* SiC in P63mc, Sc on Si's site at the Si core of the basal 90° Shockley partial, 4H polytype, Burgers vector 1/3⟨1-100⟩, line along ⟨11-20⟩, glide plane (0001), core structure: glide set, with the double-period reconstruction, one defect per 12.3 Å of line: r²SCAN (remark: this method missed its lab check in Si) binding energy to the dislocation (positive if they attract, charge -1) 1.48 eV, binding energy to the dislocation (positive if they attract, charge 0) 2.45 eV